{"compound": "Cd7HgS6Te2", "space_group": "P3m1", "method": "B1WC", "computed widest DOS gap near the Fermi level E_F [eV]": 0.286, "computed E_gap (HOMO-LUMO) [eV]": 0.286}
{"compound": "Sc2RuGeSi", "space_group": "C2/m", "system": "(010) surface, 8.1 Å film", "method": "HSE06", "computed E_g [eV]": 0.00}
{"compound": "Fr2NaAsBr6", "space_group": "Fm-3m, no. 225", "system": "neutral Na monovacancy, 40 atoms per supercell", "method": "r2SCAN", "mean outward displacement of first-shell atoms from the defect site [angstrom]": 0.049, "largest displacement of a host atom [angstrom]": 0.049}
{"compound": "(0 1 0) In3PSb2 surface", "space_group": "Cm, no. 8", "system": "t_film = 13.4 Å", "method": "HSE06", "computed minimum direct band gap [eV]": 1.095}
{"compound": "(0 0 1) BaAg4As2 surface", "space_group": "P4_2/mnm, no. 136", "system": "t_film = 4.3 Å", "method": "HISS", "ionisation energy [eV]": 3.33}
{"compound": "(1 1 0) Ag2HgGeSe2Te2 surface", "space_group": "Fmm2, no. 42", "system": "t_film = 15.3 Å", "method": "HSE06", "remark": "doubtful: it includes the strain energy of another functional's geometry", "surface energy σ [J/m2]": 0.19}
{"compound": "NbRh2Al", "system": "(110)-oriented slab, thickness of about 8 Å, with substitution of the outermost Al by Sn", "method": "HISS", "electron work function [eV]": 4.54}
{"compound": "CuCd2GaTe4", "space_group": "I-42m, no. 121", "method": "HSE06", "computed widest DOS gap near the Fermi level E_F [eV]": 1.335, "computed E_gap (HOMO-LUMO) [eV]": 1.335}